the reaction Ir(cod)(Cp)* + O* → Ir(cyclo[CCHCHCHCH])(cod)* + OH* on Ir(111) precovered with 7.4 O per nm² (1.61 nm² cell, cod: 1,5-cyclooctadiene) was studied in rev-vdW-DF2 (remark: a lower path, on which other bonds change too, may exist), where its d(C–H) at the transition state for the bond being cleaved equals 1.34 angstrom, its d(H–O) at the transition state for the incipient bond equals 1.44 angstrom, its ν‡ (magnitude of the imaginary frequency, fixed slab) equals 929 1/cm, its net Bader charge on the adsorbate in the activated complex equals -0.18 e and its ΔE_ZPE‡ for the forward reaction equals -0.13 eV.